Simulation summary

w-Al₀.₆₇Sc₀.₃₃N:La with La at 16.7% of cation sites, (0001) epitaxial film, +1% biaxial strain, alloy modeled by one Al₂₄Sc₁₆La₈N₄₈ SQS by r2SCAN+rVV10 (remark: not checked against measurements) => longitudinal wave velocity along the c axis at constant electric displacement 7.32 km/s
a free-standing (010) film of 4 cation layers cut from polar orthorhombic (Pmn21) HfO2, indexed on a 3.4 × 5.1 × 3.8 Å cell, bare by r2SCAN+rVV10 (remark: not checked against measurements) => mean cation Bader charge QB in cation layer 1 from the surface, averaged over the upper and lower faces 2.60 e, mean cation Bader charge QB in cation layer 2 from the surface, averaged over the upper and lower faces 2.65 e